DFT results

* Zn2NBr, two-dimensional structure, biaxial in-plane strain ε = +2%: r2SCAN+D3(BJ) (remark: doubtful) valence band maximum below the vacuum level 4.57 eV
* Sn3S4Se2, two-dimensional structure: PBE (remark: doubtful) valence band maximum below the vacuum level 6.10 eV
* hafnium(IV) selenide, two-dimensional structure: HSE06 valence band maximum below the vacuum level 5.95 eV
* moly disulfide, two-dimensional structure: PBE valence band maximum below the vacuum level 5.95 eV
* PbPS3, sheet, +1% biaxial strain in its plane: PBE valence band maximum below the vacuum level 6.11 eV
* BiGe2SbS5, two-dimensional structure, biaxial in-plane strain ε = +1.5%: PBE (remark: doubtful) valence band maximum below the vacuum level 5.75 eV
* gallium monosulfide, two-dimensional structure, -0.8% uniaxial strain along the shortest lattice vector: PW91 valence band maximum below the vacuum level 6.30 eV
* W4S3O5, two-dimensional structure: PBEsol (remark: doubtful) valence band maximum below the vacuum level 5.25 eV
* Ba3SnO4, two-dimensional structure, +1% uniaxial strain along the shortest lattice vector: PBEsol (remark: doubtful) valence band maximum below the vacuum level 3.58 eV
* SnGeTe2, two-dimensional structure: r2SCAN (remark: doubtful) valence band maximum below the vacuum level 4.49 eV
* SnBi2Te4, two-dimensional structure, lattice parameters set to GeBi2Te4 values: PBEsol valence band maximum below the vacuum level 4.86 eV
* SnBiSbTe4, sheet: PW91 valence band maximum below the vacuum level 5.14 eV
* zinc tungsten oxide, two-dimensional structure, biaxial in-plane strain ε = +1%: HSE06 valence band maximum below the vacuum level 8.78 eV
* TiS3, sheet: r2SCAN valence band maximum below the vacuum level 5.59 eV
* WMoSe4, two-dimensional structure, biaxial in-plane strain ε = +2%: PBE valence band maximum below the vacuum level 5.27 eV
* vanadium(IV) sulfide, two-dimensional structure: r2SCAN valence band maximum below the vacuum level 6.28 eV